When La-site Sc (ScLa) in low-temperature orthorhombic lanthanum cuprate (1/8 substitution) is calculated with BEEF-vdW (remark: doubtful: it includes the strain energy of another functional's geometry), the ΔE_sub is 0.68 eV.

We ran DFT (r2SCAN) on Ta substituting for Hf in HfZr2Cu (P4/mmm) (1 in 8) and found that its ΔE_sub is 0.38 eV.

We ran PET-OMat-S (machine-learned potential) on Au-site Pd (PdAu) (14-fold site) in LaScAu4In2 (R-3m) (1/16 substitution) and found that its ΔE_sub is -0.26 eV.

We ran r²SCAN+SOC on Ga-site Pb (PbGa) (site 1 of 2) in MgScGa6 (P4/mmm) (1/24 substitution) (remark: doubtful: it includes the strain energy of another functional's geometry) and found that its ΔE_sub is 0.79 eV.

When S-site P (PS) (next to 3 Sn) in Sn2Mo2S5Se3 (Cm) (1/15 substitution) is calculated with r²SCAN+rVV10, the ΔE_sub is 1.55 eV.

We ran rVV10 on Te-site Se (SeTe) in 1T-hafnium ditelluride (1/18 substitution) and found that its ΔE_sub is -0.73 eV.

We ran PET-OMat-S (machine-learned potential) on Si-site As (AsSi) (site 7 of 7) in GeSi13 (Cm) (1/65 substitution) and found that its ΔE_sub is 0.25 eV.

We ran PET-OMat-S (machine-learned potential) on Au-site Zn (ZnAu) (next to 5 Au and 6 Cu) in Au6Cu5 (Immm) (1/18 substitution) and found that its ΔE_sub is -0.18 eV.

When N substituting for O (site 3 of 4) in Bi2Fe4O9 (Pbam) (1 in 18) is calculated with r²SCAN+rVV10 (remark: not the ground state; doubtful: it includes the strain energy of another functional's geometry), the ΔE_sub is 4.06 eV.

When Mg-site Sn (SnMg) in calcium titanate-type magnesium aluminate (1/6 substitution) is calculated with r²SCAN+rVV10, the ΔE_sub is 6.93 eV.

We ran DFT (PBEsol) on Ni-site Fe (FeNi) in Rh7Ni2 (P-31m) (1/6 substitution) and found that its ΔE_sub is -0.41 eV.

When Cd substituting for Al (12-fold site) in CoAg2Al2 (I4mm) (1 in 10) is calculated with DFT (r2SCAN), the ΔE_sub is 0.14 eV.

We ran PET-OMAD-S (machine-learned potential) on Ge-site Si (SiGe) (site 1 of 2) in Ag4HgGe2S7 (Cc) (1/4 substitution) and found that its ΔE_sub is -0.91 eV.

When Sc-site Cu (CuSc) (site 2 of 2) in Sc2S3 (scandium(III) sulfide) (Fddd) (1/16 substitution) is calculated with DFT (PBEsol), the ΔE_sub is 6.28 eV.

When Zr substituting for Sr (9-fold site) in Sr5MgZn2 (Fmmm) (1 in 20) is calculated with BEEF-vdW (remark: doubtful: it includes the strain energy of another functional's geometry), the ΔE_sub is 1.66 eV.

When Ni-site W (WNi) in B2 nickel monoaluminide (Pm-3m) (1/16 substitution) is calculated with hybrid DFT (HSE06), the ΔE_sub is 2.67 eV.